Q: What does PBEsol give for Ru7In3 (C2/m, No. 12)?
A: The ΔE_f is 0.31 eV/atom.

Task: estimate the r²SCAN result for Lu5BiSe4 (Immm) (on the lattice of Sc5BiSe4).
Answer: B_0 116 GPa